β-Si3N4 [P63/m], Rh on Si's site, net spin 1 μB at charge -4 and 0 μB at charge -5; HSE06 (remark: an unsure charge correction); mass-weighted displacement ΔQ between the charge states (-4/-5) 2.06 amu^½ Å; largest displacement of an atom between the charge states (-4/-5) 0.17 Å